Computed values

crystal; symmetry; method; remark; mixing enthalpy with respect to I-42m Na2ZnSnS4 and I-42m Na2ZnSnSe4 [meV atom⁻¹]
SnZnNa2Se2S2; No. 5; N12-SX; doubtful: it includes the strain energy of another functional's geometry; 3.082